Simulation summary

We ran r2SCAN with HSE06 band edges on a zirconium atom occupying an yttrium lattice site (Zr(Y)) in Cu3 Sb4 Y3 (space group I-43d) (at the defect's most favorable μ limit) and found that its defect formation energy at mid-gap is 0.60 eV.